Simulation summary

compound; case; functional; remark; result
vacuum-separated Hf0.5Zr0.5O2 (-101) slab containing 8 cation layers and constructed from the monoclinic structure (space group P21/c); alternating Hf/Zr layers, 1 substitution(s) of 2 F for one O per 35 Å² cell on each side; one-shot HSE06 on r2SCAN+rVV10 orbitals and geometries; "this method missed its lab check; the k-mesh can miss a band edge"; IE from the bulk valence band edge (two-face mean) 9.39 eV
a free-standing (-101) film of 10 cation layers cut from monoclinic (P21/c) HfO2; bare; one-shot HSE06 on r2SCAN+rVV10 orbitals and geometries; "not checked against measurements; the k-mesh can miss a band edge"; "ionization energy averaged over both surfaces 7.64 eV; EA (average of both surfaces) 1.91 eV; computed band-gap energy (counting any surface states) 5.74 eV"
vacuum-separated ZrO2 (-111) slab containing 3 cation layers and constructed from the monoclinic structure (space group P21/c); adsorbate-free; r2SCAN+rVV10; "the same calculation in HSE06 missed its lab check; the k-mesh can miss a band edge"; IE from the bulk valence band edge (two-face mean) 7.15 eV